monoclinic Nb₅Sr₄O₁₅ [#12]
functional: r2SCAN
G: 102 GPa
Young's modulus of elasticity: 261 GPa

tetragonal ordered Hg₀.₅Cd₀.₅Te [#122]
functional: r2SCAN+rVV10
density ρ: 6.81 g/cm^3
energy relative to the most stable decomposition products: 5 meV/atom
cohesive energy (E_coh): 2.10 eV/atom

trigonal Sn₉Pd₁₃ [#152]
functional: r2SCAN
bulk modulus: 132 GPa

tetragonal GaNiHf₄ [#124], (100) slab, no spin
functional: PBEsol
γ_surf: 2.07 J m⁻²

trigonal Al₂NiS₄ [#164]
functional: r2SCAN+U+rVV10
G: 26 GPa
Young's modulus of elasticity: 65 GPa

monoclinic Ga₂Zn₃Se₆ [#5]
functional: r2SCAN
ΔH_f: -0.79 eV/atom

triclinic HfCa₄N₄ [#2]
functional: r2SCAN
density ρ: 4.34 g/cm^3
energy relative to the most stable decomposition products: -16 meV/atom
cohesive energy (E_coh): 5.11 eV/atom

tetragonal AlNi₁₄Mn [#123], (100) slab
functional: r2SCAN
γ_surf: 2.46 J m⁻²

triclinic K₂MgMoO₁₀P₂ [#1]
functional: HSE06
computed smallest direct band-gap energy E_g,dir: 3.81 eV

orthorhombic AlLiTeSe [#33]
functional: HSE06+D3
ΔH_f: -1.01 eV/atom

monoclinic ordered Mg₀.₀₆₂₅Zn₀.₉₃₇₅O [#8]
functional: B3LYP
volume: 12.2 Å³ per atom

L12 Pt₃Fe
functional: PBEsol
bulk modulus: 260 GPa

orthorhombic Ti₂CaO₄ [#63], (130) slab
functional: PBEsol
E_vac − E_F: 1.62 eV

cubic Tc₂VTi [#225], (110) slab
functional: r2SCAN
E_vac − E_F: 4.55 eV

monoclinic W₂GdRbO₈ [#15]
functional: r2SCAN+U+rVV10
G: 51 GPa
Young's modulus of elasticity: 133 GPa

monoclinic WO₃ [#14]
functional: r2SCAN
magnetization M: 0.00 μ_B/atom